- borophosphosilicate glass with three B and two P to 14 Si (modelled as Si28B6P4O75), reaction P-O + H2 → P-H + H-O of one molecule with one P-O bond, at one 1.56 Å bond picked for a low transition state, with the attacked P bonded to 4 O, and the leaving O to 1 P and 1 Si at an angle of 152° to the bond, at the transition state: r2SCAN+rVV10 (remark: the glass is a bond-switching model; other bonds change too; the highest of 3 saddles; the H passes by way of another atom; a higher saddle may lie on the way) Bader charge of the attacked P 3.61 e, Bader charge of the leaving O -1.61 e, Bader charge of the molecule's attacking H -0.45 e, Bader charge of the transferred H 0.70 e
- phosphosilicate glass with one P to eight Si (modelled as Si32P4O74), reaction P=O + H2O → P(OH)-OH of one molecule with one P=O bond, at one 1.45 Å bond picked as typical, with the attacked P bonded to O at 1.45, O at 1.55, O at 1.55 and O at 1.59 Å, and the double bond's O to 1 P, with the molecule beside it, before it reacts: r2SCAN+rVV10 (remark: the glass is a bond-switching model) Bader charge of the attacked P 3.79 e, Bader charge of the double bond's O -1.48 e, Bader charge of the molecule's O -1.27 e, Bader charge of the transferred H 0.64 e